* polar Pca2₁ phase of HfO2 with 3.12 cat.% Sr and 6.25 cat.% Ta, zero stress, single Hf29Ta2SrO64 SQS, single domain, axis 1 ∥ long axis, axis 3 ∥ P (fluorite reference): DFT (r2SCAN) (remark: not checked against measurements) elastic constant C44 93 GPa, elastic constant C55 88 GPa, elastic constant C66 131 GPa